compound; symmetry; system; method; remark; result
BaPdIn6; P4/mmm; -; DFT (r2SCAN); -; volume 26.6 Å³/atom
BeZn3Te4; I-42m; temperature: 300; r2SCAN+rVV10; -; "maximum directional lattice thermal conductivity at 300 K from the Boltzmann transport equation with r2SCAN 16.16 W m⁻¹ K⁻¹; κL (avg., isotopically pure, 300 K, r2SCAN-BTE) 16.51 W m⁻¹ K⁻¹; four-phonon scattering fraction for heat-carrying modes at 300 K from the Boltzmann transport equation with r2SCAN 14.2 %; phonon mean-free-path at a normalised accumulated thermal conductivity of 0.5 at 300 K (Peierls–Boltzmann equation, r²SCAN) 346.1 nm; BTE-calculated LTC along the a axis at 300 K using r2SCAN 16.16 W m⁻¹ K⁻¹; lattice thermal conductivity along the b axis at 300 K (BTE, r2SCAN) 16.16 W m⁻¹ K⁻¹"
orthorhombic Sr2Ge; -; -; DFT (r2SCAN); -; formation energy -0.65 eV per atom
BaZnPF; P4/nmm; -; r2SCAN+rVV10; -; net magnetization 0.00 μB per atom
V2InO5; Cmcm; -; DFT (r2SCAN); "without scattering by electrons or spins; metallic, and in good metals electrons carry most of the heat; the lattice part leaves out scattering by electrons, so may be too high"; "BTE-calculated LTC along the a axis at 300 K using r2SCAN 5.21 W m⁻¹ K⁻¹; lattice thermal conductivity along the b axis at 300 K (BTE, r2SCAN) 3.77 W m⁻¹ K⁻¹; lattice contribution to the c-axis thermal conductivity at 300 K from Boltzmann transport theory at the r2SCAN level 4.37 W m⁻¹ K⁻¹; κL (avg., isotopically pure, 300 K, r2SCAN-BTE) 4.45 W m⁻¹ K⁻¹; maximum directional lattice thermal conductivity at 300 K from the Boltzmann transport equation with r2SCAN 5.21 W m⁻¹ K⁻¹"
Rh6La2B; Fm-3m; (111) facet; DFT (r2SCAN); -; E_vac − EF 3.65 eV
CeZr2GeO8; I-42m; -; r2SCAN+rVV10; -; "crystal density 6.20 g/cm^3; E_hull (compound itself excluded from the hull) 41 meV atom⁻¹; cohesive energy 6.89 eV per atom"
Ir2PbO6; P-31m; -; DFT (r2SCAN); -; formation energy -0.92 eV per atom
SnY4N3; P63/mmc; -; DFT (r2SCAN); -; formation energy -1.65 eV per atom
Zn4TeS3; R3m; -; hybrid DFT (HSE06); -; "κL along a at 300 K (HSE06, BTE) 11.76 W m⁻¹ K⁻¹; HSE06-BTE κl ∥ b at 300 K 11.76 W m⁻¹ K⁻¹; HSE06 κph(300 K) along the crystallographic c axis from the Peierls–Boltzmann equation 8.29 W m⁻¹ K⁻¹; phonon mean-free-path at a normalised accumulated thermal conductivity of 0.5 at 300 K (Peierls–Boltzmann equation, HSE06) 160.0 nm; orientation-averaged phonon thermal conductivity at 300 K excluding phonon-isotope scattering (BTE with the HSE06 hybrid functional) 11.03 W m⁻¹ K⁻¹; four-phonon contribution to the total scattering rate of heat-carrying phonons at 300 K (HSE06) 14.4 %"
Y3Te4; Pbam; -; DFT (r2SCAN); -; "crystal density 5.39 g/cm^3; E_hull (compound itself excluded from the hull) 18 meV atom⁻¹; cohesive energy 4.73 eV per atom; D(EF) 0.26 per eV per atom"
ZrHf2O; Cc; -; r2SCAN+rVV10; -; calculated band-gap energy 0.00 eV